Simulation summary

* atomic I adsorbed on Si-terminated CoSi2(111) precovered with 3.4 (EtCp) per nm², simulation cell of 1.49 nm² in the surface plane: rev-vdW-DF2 (remark: the layer has a lower arrangement that the search missed) shortest I–Co bond length between adsorbate and surface 2.70 Å, shortest I–Si bond length between adsorbate and surface 2.89 Å
* gaseous BH2I, name: iodoborane: binary-encounter-Bethe (BEB) theory on G0W0 levels//ωB97X-D3(BJ) (remark: not checked against measurements) Maxwellian-averaged ionization rate coefficient at an electron temperature of 2 eV 3.3e-16 m³/s, Maxwellian-averaged ionization rate coefficient at an electron temperature of 3 eV 2.5e-15 m³/s, Maxwellian-averaged ionization rate coefficient at an electron temperature of 5 eV 1.5e-14 m³/s, Maxwellian-averaged ionization rate coefficient at an electron temperature of 10 eV 7e-14 m³/s
* Zn substituting for Cu at the Σ5 (310)[001] symmetric tilt grain boundary in θ-CuAl2, 1.1 solutes per nm² of boundary: LAK + Landauer transport (remark: the same calculation in r2SCAN missed its lab check on pure metals' clean boundaries; may include another fault beside the boundary; the solute hardly binds there; the solute's site lies off the boundary plane; may not be converged) excess specific resistance relative to the clean boundary 0.015 fΩ m², AR 0.539 fΩ m², mean probability of electron backscattering at the interface 32.9 %, Landauer G/A 0.6103 ×10¹⁵ S/m²
* a single W adatom on bare NiAl(110): transition-state theory on RPBE with r²SCAN+rVV10's prefactor (remark: the same calculation in r2SCAN+rVV10 missed its lab check on barriers) site-to-site jump frequency per path along the easiest direction at 25 °C 0.0017 s⁻¹, site-to-site jump frequency per path along the easiest direction at 100 °C 2.1 s⁻¹, site-to-site jump frequency per path along the easiest direction at 250 °C 7300 s⁻¹, site-to-site jump frequency per path along the easiest direction at 400 °C 670000 s⁻¹